First-principles data

* wurtzite-type AlN with zinc substituted on 16.7% and titanium on 16.7% of the cation sites, (0001) film at -3% biaxial strain, one quasi-random Al32Zn8Ti8N48 cell: r2SCAN+rVV10 mean BEC of Al perpendicular to c 2.67 e, mean BEC of Al along c 2.78 e, mean BEC of Zn perpendicular to c 1.75 e, mean BEC of Zn along c 1.97 e, mean BEC of Ti perpendicular to c 3.58 e, mean BEC of Ti along c 3.73 e
* HfZrO4 (space group Pc), Ga on Hf's site next to interstitial H, polar orthorhombic phase, Hf and Zr in alternate (001) planes, charge -2, atom: Hf with 1 H at 1.98 Å and 7 O at 2.06 to 2.47 Å, 2.0 Å from the defect: r2SCAN ΔSCF (remark: such values missed their lab check, which had only other elements; the frozen core may make Hf's shifts 10 to 20% too large) Hf 4f core-level shift relative to the perfect crystal -0.44 eV, Hf 4f BE shift due to initial-state effects, relative to the perfect lattice -0.28 eV, final-state contribution to the Hf 4f core-level shift relative to the perfect crystal -0.16 eV
* the reaction CHNH2* → CHNH* + H* on Sc/Si-terminated ScSi(010) (axes c < a < b): rev-vdW-DF2 (remark: not checked against measurements) ΔE_rxn (species adsorbed separately) -0.76 eV
* adsorption layer of (CH3)3CN on the (10-11) facet of hexagonal MoSi2 with silicon termination, 1.78 nm² cell: rev-vdW-DF2 work function at a coverage of 0.6 per nm² 4.68 eV, Bader net charge per adsorbed species (mean) at 0.6/nm² -1.38 e, work function at a coverage of 1.1 per nm² 4.35 eV, Bader net charge per adsorbed species (mean) at 1.1/nm² -1.39 e, work function at a coverage of 1.7 per nm² 4.09 eV, Bader net charge per adsorbed species (mean) at 1.7/nm² -1.41 e
* the aqueous equilibrium [In(C2H8N2)(H2O)4]³⁺ + C2H8N2 ⇌ [In(C2H8N2)2(H2O)2]³⁺ + 2 H2O, ligand, in any protonation state: ethylenediamine: LC-ωPBE-D3(BJ)/SMD//B3LYP-D4 with no outer waters (remark: the same calculation in ωB97M-V/SMD missed its lab check; the method's mean absolute error on like measurements is 8.8 log units) binding constant expressed as log10 K at 25 °C 17.4
* MeOH adsorbed on amorphous HfO2 with 6.7 F per nm², coverage 0.84 per nm², intact: r2SCAN+rVV10 (remark: one small patch, and a learned potential made the glass; the surface is metastable, as it has a lower form; a bond of the surface opens) adsorption-induced deformation energy of the surface 0.33 eV, E_def(adsorbate) 0.05 eV, interaction term of the adsorption energy, with adsorbate and surface in their deformed geometries -1.90 eV, nonlocal dispersion component of E_ads -0.17 eV, ΔE_ZPE on adsorption 0.08 eV, highest normal-mode wavenumber of the adsorbate in the harmonic approximation 3402 cm^-1
* cubic InP (space group F-43m, No. 216), 1/2[1-10](111) slip, in the shuffle set, with 2×10²⁰ free holes per cm³: r2SCAN (remark: not checked against measurements) unstable stacking-fault energy, relaxed only along the normal 1012 mJ/m², u_max/u_slip on the γ-line, with relaxation only perpendicular to the slip plane 0.5, peak restoring shear stress from the GSFE curve, normal-only relaxation 8.15 GPa
* dehydrated a-SiO2 surface carrying free OH groups (1.4 per nm²) alongside strained, exposed Si atoms, C atom (bonded to H and 2 C; one of 4 alike) of intact adsorbed benzotriazole, coverage 0.69 per nm²: r2SCAN ΔSCF on r2SCAN+rVV10 geometries (remark: not checked against measurements; one small patch, and a learned potential made the glass; the surface is metastable, as it has a lower form) core-level C 1s binding-energy shift (relative to C bonded to H and 2 C in gaseous benzotriazole, 1.38 and 1.40 Å from its heavy neighbours) 0.80 eV, initial-state part of the C 1s shift (relative to C bonded to H and 2 C in gaseous benzotriazole, 1.38 and 1.40 Å from its heavy neighbours) 1.51 eV, final-state (screening) part of the C 1s shift (relative to C bonded to H and 2 C in gaseous benzotriazole, 1.38 and 1.40 Å from its heavy neighbours) -0.71 eV
* rhombohedral Mo3S3Br (space group R-3, No. 148): r2SCAN lattice parameter a (hexagonal setting) 9.633 Å, lattice parameter c (hexagonal setting) 10.435 Å
* wurtzite polymorph of Ga0.75Sc0.25N with 4.17 vacancies per 100 cation sites charge-balanced by 4.17 vacancies per 100 N sites, stress-free, one quasi-random Ga34Sc12N46 cell: HSE06 (remark: the same calculation in r2SCAN+rVV10 missed its lab check) electronic dielectric constant in the basal plane 5.36, high-frequency dielectric constant parallel to the c axis 5.40
* orthorhombic Rh2Si (space group Pnma, No. 62), 0.2 at.% excess Si: RPBE + transition-state theory with r2SCAN vibrations (remark: the same calculation in r2SCAN missed its lab check on diffusion in compounds; a lower path may exist) Ea of Si net-transport diffusivity (not tracer) at 300 °C, ∥ c 1.24 eV, log₁₀ of the c-axis Si diffusivity for net mass transport (not the tracer diffusivity) in cm²/s at 100 °C -22.7, log₁₀ of the c-axis Si diffusivity for net mass transport (not the tracer diffusivity) in cm²/s at 300 °C -16.8, log₁₀ of the c-axis Si diffusivity for net mass transport (not the tracer diffusivity) in cm²/s at 400 °C -15.1
* hydroxylated m-ZrO2(-111) with 4.5 bridging OH/nm², (ethylcyclopentadienyl)(pyrrolyl)ruthenium adsorbed, 1.33 nm² cell: HSE06-D3(BJ)//r2SCAN+rVV10 (remark: not checked against measurements) E_ads of the molecule (negative = bound) -1.86 eV